Simulation summary

[HSE06] orthorhombic KBa2BiO5 [Immm, No. 71], (010) plane strained biaxially by -1.5%: me* = 0.67 mₑ
[PBEsol] tetragonal Cu3Ga2Sb [P4/mmm, No. 123]: formation energy from the elements = 0.1 eV atom⁻¹